Simulation summary

Task: estimate the r²SCAN+U result for RbFeSiO4 in Pna2_1.
Answer: energy of formation -2.4 eV/atom

Task: estimate the r²SCAN+U result for LiNi(SO4)F in P-1.
Answer: energy of formation -1.9 eV/atom

Task: estimate the r2SCAN result for Ta4Ge (tantalum germanide) in Pmn2_1.
Answer: energy of formation -0.2 eV/atom

Task: estimate the r2SCAN result for Ti2O3 (titanium oxide) in Immm.
Answer: energy of formation -3.2 eV/atom
In experiments on Ti2O3 (trigonal, R-3c), the formation enthalpy is -1521 kJ/mol (298 K).

Task: estimate the r²SCAN+rVV10 result for MgHgS2 (magnesium mercury sulfide) in Pna2_1.
Answer: energy of formation -0.9 eV/atom

Task: estimate the r²SCAN+U result for LiAlV2O4 (lithium aluminum vanadium oxide) in P2/m.
Answer: energy of formation -2.5 eV/atom

Q: What does r2SCAN give for Th2AsS in R-3m?
A: The energy of formation is -1.8 eV/atom.

Q: What does r2SCAN give for Sn3Si3Bi in P3?
A: The energy of formation is 0.1 eV/atom.

Q: What does r²SCAN+rVV10 give for Ni2SbP in P2_1/m?
A: The energy of formation is -0.3 eV/atom.

Q: What does r²SCAN+U+rVV10 give for NiNbF8 (nickel niobium fluoride) in P2_12_12?
A: The energy of formation is -2.7 eV/atom.

Task: estimate the r²SCAN+rVV10 result for TbInZrS5 (terbium indium zirconium sulfide) in Cmc2_1.
Answer: energy of formation -1.6 eV/atom

Task: estimate the r2SCAN result for InGe3N3 in P-3.
Answer: energy of formation 0.1 eV/atom

Q: What does r2SCAN give for ZnGa2O2 (zinc gallium oxide) in P2_1/c?
A: The energy of formation is -1.4 eV/atom.

Q: What does r2SCAN give for Ca3LaGaSb4 (calcium lanthanum gallium antimonide) in Cmc2_1?
A: The energy of formation is -1.0 eV/atom.

Q: What does r2SCAN give for Ca3TiO5 (calcium titanium oxide) in P-1?
A: The energy of formation is -3.3 eV/atom.

Q: What does r2SCAN give for Ru3O4 (ruthenium oxide) in Fd-3m?
A: The energy of formation is -0.6 eV/atom.

Q: What does r2SCAN give for BaInAlSi (barium indium aluminum silicide) in Pmc2_1?
A: The energy of formation is -0.4 eV/atom.

Task: estimate the r²SCAN+U result for MnMoBO4 in Pnma.
Answer: energy of formation -2.2 eV/atom

Q: What does r2SCAN give for NdInVN3 (neodymium indium vanadium nitride) in P2_1/c?
A: The energy of formation is -1.0 eV/atom.

Q: What does r2SCAN give for Cu2IrO5 (copper iridium oxide) in C2/c?
A: The energy of formation is -0.7 eV/atom.

Task: estimate the r²SCAN+rVV10 result for CrHfNSe2 in P321.
Answer: energy of formation -1.3 eV/atom

Q: What does r2SCAN give for Ag3Sn6As in P21/m (no spin)?
A: The energy of formation is 0.0 eV/atom.

Q: What does r²SCAN+rVV10 give for Fe4VSe5 (iron vanadium selenide) in P2_1/m?
A: The energy of formation is -0.5 eV/atom.

Task: estimate the r²SCAN+rVV10 result for Hg2OS in P1.
Answer: energy of formation -0.5 eV/atom

Task: estimate the r2SCAN result for TaWC2 (tantalum tungsten carbide) in P6_3/mmc.
Answer: energy of formation -0.2 eV/atom

Task: estimate the r2SCAN result for NbFeC in P4/nmm.
Answer: energy of formation -0.4 eV/atom

Q: What does r²SCAN+U give for CuNiRu2O6 (copper nickel ruthenium oxide) in C2/m?
A: The energy of formation is -1.0 eV/atom.

Q: What does r²SCAN+U give for NiSiBO4 in I-4?
A: The energy of formation is -2.2 eV/atom.

Q: What does r²SCAN+rVV10 give for Sb2B3N3TeBr in P321?
A: The energy of formation is -0.9 eV/atom.

Task: estimate the r²SCAN+rVV10 result for the Li-Lu-Pt-Sn compound LiLuPtSn in F-43m.
Answer: energy of formation -1.0 eV/atom

Q: What does r2SCAN give for Ti2Ni9Si (titanium nickel silicide) in R-3m?
A: The energy of formation is -0.4 eV/atom.

Task: estimate the r²SCAN+rVV10 result for V2AlAs3 (vanadium aluminum arsenide) in P6_3/mmc.
Answer: energy of formation -0.4 eV/atom